{"formula": "ordered Cd0.5Hg0.5Se", "sg": "P4/mmm", "xc": "PBEsol+D3(BJ)", "volume [Å³ per atom]": 22}
{"formula": "CuLuGe", "sg": "P6_3mc", "xc": "PET-MAD-S 1.6 (machine-learned potential)", "lowest optical phonon at the zone centre (negative if imaginary) [cm⁻¹]": 84.08}
{"formula": "GaFeBa2", "sg": "R3m", "xc": "r2SCAN meta-GGA", "magnetic moment [μB per atom]": 0.0}
{"formula": "PtZr6Sb2", "sg": "P-62m", "case": "+3.6% isotropic strain within the (11-20) plane", "xc": "HSE06 hybrid DFT", "lowest optical phonon at the zone centre (negative if imaginary) [cm⁻¹]": 91.57}
{"formula": "Nd3SiN", "sg": "Pm-3m", "xc": "MACE-MPA-0 (machine-learned potential)", "bulk modulus [GPa]": 88}
{"formula": "PtHfBa2O6", "sg": "Fm-3m", "xc": "r2SCAN meta-GGA", "calculated band gap [eV]": 2.0}
{"formula": "Zn2Cd2MgSe5", "sg": "I-4m2", "xc": "PET-MAD-S 1.6 (machine-learned potential)", "elastic constant C44 [GPa]": 27.52, "Poisson's ratio (Hill average)": 0.329, "longitudinal speed of sound in a polycrystal [km/s]": 3.998, "transverse speed of sound in a polycrystal [km/s]": 2.020, "elastic Debye temperature [K]": 228.2}
{"formula": "TiZrSi", "sg": "I4/mmm", "case": "(001) biaxial strain, ε_∥ = +2.4%, ε_⊥ = 0", "xc": "HSE06 hybrid DFT", "lowest optical phonon at the zone centre (negative if imaginary) [cm⁻¹]": 134.2}